crystal, system, method, remark, result
an extra Y atom in amorphous W2N, "relaxed from the largest voids, mean over sites", r²SCAN, a learned potential made the glass, "Bader charge of Y at rest 1.84 e; VB(Y), relaxed site 12.8 Å^3; μ(Y) at the equilibrium site 0.0 μB; relaxed NN distance around Y 2.26 angstrom"
CH3CHCH2* + O* → CH2CHCH2* + OH* step on the (111) surface of Cu, -, rev-vdW-DF2, -, "C–H distance in the transition state, breaking bond 1.36 angstrom; forming H-O bond distance at the TS 1.23 angstrom; modulus of the imaginary harmonic frequency of the transition structure on a rigid slab 1200 cm⁻¹; q_ads(TS), net Bader charge -0.83 e; ZPVE correction to the forward barrier height -0.14 eV"